DFT results

Sr5As3 [P63/mcm], germanium replacing arsenic (Ge_As), 1 in 12; DFT (LDA); D(E) averaged from about 0.4 eV below to about 0.4 eV above EF 0.232 states/eV per atom
powellite (calcium molybdate), (101) surface, 9.5 Å film; DFT-HSE06; CBM depth below vacuum 1.9 eV
Mo7W5 [P2/m], neutral molybdenum vacancy defect (Vac_Mo) (site 3 of 4), 24-atom cell; DFT-HSE06; D(E) averaged from about 0.4 eV below to about 0.4 eV above EF 0.426 states/eV per atom
L12 Ni3Mn [Pm-3m], lithium replacing manganese (Li_Mn), 1 in 8; DFT-r2SCAN; D(E) averaged from about 0.4 eV below to about 0.4 eV above EF 0.695 states/eV per atom; spin polarisation near the Fermi level -33.25 %; total spin moment per cell 40.1 μB; largest atomic spin magnetic moment 3.646 μB
ZnRh2Ba [R3m], (11-20) surface, 8.7 Å film; HISS+SOC; calculated electronic band gap 0.0 eV
Bi3Sr2 [Immm]; DFT-r2SCAN; lowest zone-centre optic mode frequency (negative when imaginary) 43.10 cm^-1
scandium nickel borocarbide, (100) surface slab, about 8 Å thick (on the ordered crystal's own axes), with Cu for the outermost Ni; DFT-HSE06; net magnetic moment μ 0.1 μ_B/atom
NbTaC2 [P4/nmm], (100) surface, 7.9 Å film; DFT-r2SCAN; average distance from each atom to its closest neighbor 2.141 Å; slab thickness d between the centres of the outermost atoms 6.343 Å; minimum nearest-neighbour distance 2.084 Å